HfCaO3 (P4mm) by r2SCAN meta-GGA → wavenumber ν̃ of the most intense IR line 617 cm⁻¹, intensity of the strongest IR band 1612 km/mol, total IR intensity 5251 km/mol, highest longitudinal-optic (LO) polar mode frequency 778 cm⁻¹
BiGeF5 (P1) by r2SCAN meta-GGA → wavenumber ν̃ of the most intense IR line 343 cm⁻¹, intensity of the strongest IR band 229 km/mol, total IR intensity 2841 km/mol, highest longitudinal-optic (LO) polar mode frequency 576 cm⁻¹
BiLaCaSrO6 (Pc) by r2SCAN meta-GGA → wavenumber ν̃ of the most intense IR line 334 cm⁻¹, intensity of the strongest IR band 832 km/mol, total IR intensity 7370 km/mol, highest longitudinal-optic (LO) polar mode frequency 618 cm⁻¹
ZnCaBaF6 (Imma) by r2SCAN meta-GGA → wavenumber ν̃ of the most intense IR line 189 cm⁻¹, intensity of the strongest IR band 321 km/mol, total IR intensity 2158 km/mol, highest longitudinal-optic (LO) polar mode frequency 481 cm⁻¹
SnO2 (Pbcn) by r2SCAN meta-GGA → wavenumber ν̃ of the most intense IR line 544 cm⁻¹, intensity of the strongest IR band 446 km/mol, total IR intensity 2258 km/mol, highest longitudinal-optic (LO) polar mode frequency 745 cm⁻¹
KRbS (Pnma) by r2SCAN+rVV10 and r2SCAN → wavenumber ν̃ of the most intense IR line 177 cm⁻¹, intensity of the strongest IR band 141 km/mol, total IR intensity 509 km/mol, highest longitudinal-optic (LO) polar mode frequency 248 cm⁻¹
KAgNpS3 (Cmcm) by r2SCAN and HSE06 → wavenumber ν̃ of the most intense IR line 188 cm⁻¹, intensity of the strongest IR band 792 km/mol, total IR intensity 1775 km/mol, highest longitudinal-optic (LO) polar mode frequency 293 cm⁻¹
Na8TiAs4 (Fd-3m) by r2SCAN meta-GGA → wavenumber ν̃ of the most intense IR line 194 cm⁻¹, intensity of the strongest IR band 1427 km/mol, total IR intensity 2041 km/mol, highest longitudinal-optic (LO) polar mode frequency 319 cm⁻¹
Zn5Se4S (R3m) by r2SCAN meta-GGA → wavenumber ν̃ of the most intense IR line 210 cm⁻¹, intensity of the strongest IR band 588 km/mol, total IR intensity 1967 km/mol, highest longitudinal-optic (LO) polar mode frequency 328 cm⁻¹
AlGaMgTe2Se2 (P1) by r2SCAN+rVV10 and r2SCAN → wavenumber ν̃ of the most intense IR line 243 cm⁻¹, intensity of the strongest IR band 371 km/mol, total IR intensity 1917 km/mol, highest longitudinal-optic (LO) polar mode frequency 368 cm⁻¹
Mo2WO6 (P4_2/mnm) by r2SCAN+U and PBEsol+U → wavenumber ν̃ of the most intense IR line 602 cm⁻¹, intensity of the strongest IR band 3648 km/mol, total IR intensity 11681 km/mol, highest longitudinal-optic (LO) polar mode frequency 753 cm⁻¹
calcium ferrite-type Al2MgO4 by r2SCAN meta-GGA → wavenumber ν̃ of the most intense IR line 438 cm⁻¹, intensity of the strongest IR band 1275 km/mol, total IR intensity 5340 km/mol, highest longitudinal-optic (LO) polar mode frequency 901 cm⁻¹
Cu2CaF6 (C2/m) by r2SCAN and HSE06 → wavenumber ν̃ of the most intense IR line 477 cm⁻¹, intensity of the strongest IR band 545 km/mol, total IR intensity 2120 km/mol, highest longitudinal-optic (LO) polar mode frequency 592 cm⁻¹
Sr3BCNCl2 (Pnma) by r2SCAN meta-GGA → wavenumber ν̃ of the most intense IR line 1534 cm⁻¹, intensity of the strongest IR band 2572 km/mol, total IR intensity 5220 km/mol, highest longitudinal-optic (LO) polar mode frequency 1593 cm⁻¹
PdCaTeO6 (P-31c) by r2SCAN meta-GGA → wavenumber ν̃ of the most intense IR line 510 cm⁻¹, intensity of the strongest IR band 2926 km/mol, total IR intensity 5300 km/mol, highest longitudinal-optic (LO) polar mode frequency 696 cm⁻¹
IrInSe3 (R-3) by r2SCAN+rVV10 and r2SCAN → wavenumber ν̃ of the most intense IR line 223 cm⁻¹, intensity of the strongest IR band 111 km/mol, total IR intensity 702 km/mol, highest longitudinal-optic (LO) polar mode frequency 232 cm⁻¹
SmBO3 (P-1) by r2SCAN meta-GGA → wavenumber ν̃ of the most intense IR line 1338 cm⁻¹, intensity of the strongest IR band 1052 km/mol, total IR intensity 4525 km/mol, highest longitudinal-optic (LO) polar mode frequency 1463 cm⁻¹
La2CaGeO6 (R-3) by r2SCAN meta-GGA → wavenumber ν̃ of the most intense IR line 370 cm⁻¹, intensity of the strongest IR band 3570 km/mol, total IR intensity 8651 km/mol, highest longitudinal-optic (LO) polar mode frequency 663 cm⁻¹
Ba5Bi2O2 (P4/mmm) by r2SCAN+rVV10 and r2SCAN → wavenumber ν̃ of the most intense IR line 121 cm⁻¹, intensity of the strongest IR band 2599 km/mol, total IR intensity 4417 km/mol, highest longitudinal-optic (LO) polar mode frequency 302 cm⁻¹
C2H6N4O4PRb (Fdd2) by r2SCAN+rVV10 and r2SCAN → wavenumber ν̃ of the most intense IR line 3298 cm⁻¹, intensity of the strongest IR band 1903 km/mol, total IR intensity 13141 km/mol, highest longitudinal-optic (LO) polar mode frequency 3564 cm⁻¹
KHoP4O12 (C2/c) by r2SCAN meta-GGA → wavenumber ν̃ of the most intense IR line 1013 cm⁻¹, intensity of the strongest IR band 1984 km/mol, total IR intensity 12803 km/mol, highest longitudinal-optic (LO) polar mode frequency 1358 cm⁻¹
ZnHgSeS (R3m) by r2SCAN+rVV10 and r2SCAN → wavenumber ν̃ of the most intense IR line 192 cm⁻¹, intensity of the strongest IR band 551 km/mol, total IR intensity 1137 km/mol, highest longitudinal-optic (LO) polar mode frequency 329 cm⁻¹
TaGa2SbO8 (Cmmm) by r2SCAN meta-GGA → wavenumber ν̃ of the most intense IR line 381 cm⁻¹, intensity of the strongest IR band 3641 km/mol, total IR intensity 12098 km/mol, highest longitudinal-optic (LO) polar mode frequency 795 cm⁻¹
Ba4MgC4N8F2 (P2_1/c) by r2SCAN meta-GGA → wavenumber ν̃ of the most intense IR line 2079 cm⁻¹, intensity of the strongest IR band 3295 km/mol, total IR intensity 13785 km/mol, highest longitudinal-optic (LO) polar mode frequency 2135 cm⁻¹